{"compound": "double perovskite Sr2CaWO6(11-1) surface", "space_group": "P21/c, monoclinic", "method": "r²SCAN", "specific surface energy [J m⁻²]": 1.13}
{"compound": "YCu4Si2(150) surface", "space_group": "Cmmm, orthorhombic", "method": "r²SCAN", "specific surface energy [J m⁻²]": 1.48}
{"compound": "Ti5Hg2C3(01-12) surface", "space_group": "R-3m, rhombohedral", "method": "GGA-PBEsol", "specific surface energy [J m⁻²]": 1.98}
{"compound": "PbZnO3(10-17) surface", "space_group": "R-3, rhombohedral", "method": "r2SCAN+rVV10", "specific surface energy [J m⁻²]": 0.97}